Computed values

the reaction Mo(CH2CHCH2)4* + O* → Mo(CH2CHCH2)3(CH2CHCH)* + OH* on Mo(110) precovered with 9.1 O per nm², 1.75 nm² cell; harmonic transition-state theory on rev-vdW-DF2 (remark: this method missed its lab check on clean surfaces' barriers; may be too fast, as any rise to the separated fragments isn't counted); base-10 logarithm of the per-site forward rate constant in s⁻¹ at 200 °C and unit coverages -0.2; base-10 logarithm of the per-site forward rate constant in s⁻¹ at 300 °C and unit coverages 2.1; base-10 logarithm of the per-site forward rate constant in s⁻¹ at 400 °C and unit coverages 3.8
surface reaction HF(ads) → F(ads) + H(ads) on Al-terminated Ni$_2$Al$_3$(10$\bar{1}$1); harmonic transition-state theory on r2SCAN+rVV10//rev-vdW-DF2 (remark: the same calculation in rev-vdW-DF2 missed its lab check on barriers); log₁₀ of the forward rate constant k$_f$ (s⁻¹) at 200 °C 12.5; log₁₀ of the forward rate constant k$_f$ (s⁻¹) at 300 °C 12.4; log₁₀ of the forward rate constant k$_f$ (s⁻¹) at 400 °C 12.4; 300 °C reverse rate constant per site at unit coverages, log10(k/s⁻¹) -7.1; log10 of the reactive sticking probability at 300 °C 0.0
Ir(CH$_2$CHCH$_2$)(CO)$_3$* → Ir(CH$_2$CHCH$_2$)(CO)$_2$* + CO* on Ir(111) precovered with 7.4 O atoms/nm², 1.61 nm² surface supercell; harmonic transition-state theory on r2SCAN+rVV10//rev-vdW-DF2 (remark: the same calculation in rev-vdW-DF2 missed its lab check on clean surfaces' barriers; a ligand is bound by another atom than usual; an adsorbed state may be short-lived; may be too fast, as any rise to the separated fragments isn't counted); log₁₀ of the forward rate constant k$_f$ (s⁻¹) at 200 °C 12.2; log₁₀ of the forward rate constant k$_f$ (s⁻¹) at 300 °C 12.3; log₁₀ of the forward rate constant k$_f$ (s⁻¹) at 400 °C 12.4
CH$_3$OH* → CH$_3$O* + H* on EtCp-precovered Rh(111) (1.9 EtCp/nm²), 1.57 nm² surface supercell; harmonic transition-state theory on optB88-vdW//rev-vdW-DF2 (remark: the same calculation in rev-vdW-DF2 missed its lab check on clean surfaces' barriers); log₁₀ of the forward rate constant k$_f$ (s⁻¹) at 200 °C 5.3; log₁₀ of the forward rate constant k$_f$ (s⁻¹) at 300 °C 6.4; log₁₀ of the forward rate constant k$_f$ (s⁻¹) at 400 °C 7.2; 300 °C reverse rate constant per site at unit coverages, log10(k/s⁻¹) 6.9